Calculated properties

When K₃O₄V in I4̄2m, no. 121 is calculated with HSE06 hybrid DFT, the calculated least direct gap is 5.51 eV.
When B₂Be₂O₅ in Cmc2₁, no. 36 is calculated with HSE06 hybrid DFT, the calculated least direct gap is 9.74 eV.